Q: What does SevenNet-l3i5 (machine-learned potential) give for NaCd2InS4 (Amm2, No. 38)?
A: The V/N is 27.2 A^3/atom.